DFT results

- a-In–Ga–Zn–O with cation ratio In:Ga:Zn = 1:1:2, O atom (bonded to 1 In, 1 Ga and 2 Zn; 3.60 Å from the defect) at an O vacancy holding one H (charge -1; as H on metal; the missing O was bonded to 1 In and 3 Zn; nearest metals Zn at 1.7 Å, In at 1.8 Å, Zn at 2.2 Å, Zn at 2.5 Å and Zn at 3.5 Å): DFT-r2SCAN (remark: such values missed their lab check; a learned potential made the glass; it may ionize in a larger cell; metals trap two of the electrons, and in HSE06 such forms are almost never as stable as charge +1) ¹⁷O quadrupole coupling constant (C_Q) -2.08 MHz, asymmetry parameter of the nuclear quadrupole interaction 0.82
- amorphous InZnO_x (In/Zn = 5/1), O atom (bonded to 3 In; 3.18 Å from the defect) at interstitial H (charge +1; as a hydroxyl; nearest metals In at 2.6 Å, In at 2.8 Å, In at 2.9 Å, In at 2.9 Å and In at 3.1 Å): LAK on r²SCAN geometries (remark: such values missed their lab check; a learned potential made the glass) ¹⁷O quadrupole coupling constant (C_Q) 4.42 MHz
- amorphous In-Ga oxide (In:Ga = 1:5), O atom (bonded to 3 Ga; 3.62 Å from the defect) at interstitial H (charge +1; as a hydroxyl; nearest metals Ga at 2.3 Å, In at 2.4 Å, Ga at 2.5 Å, In at 2.7 Å and Ga at 2.8 Å): DFT-r2SCAN (remark: such values missed their lab check; a learned potential made the glass; the sign means little, as η is near 1) ¹⁷O quadrupole coupling constant (C_Q) 5.00 MHz, asymmetry parameter of the nuclear quadrupole interaction 0.97
- amorphous Ga-Zn oxide (Ga:Zn = 1:2), O atom (bonded to 2 Ga and 2 Zn; 2.74 Å from the defect) at an O vacancy (charge 0; the missing O was bonded to 1 Ga and 3 Zn; nearest metals Ga at 1.4 Å, Zn at 1.6 Å, Zn at 2.2 Å, Zn at 2.3 Å and Zn at 3.2 Å): HSE06 on r²SCAN geometries (remark: such values missed their lab check; a learned potential made the glass) ¹⁷O quadrupole coupling constant (C_Q) -3.51 MHz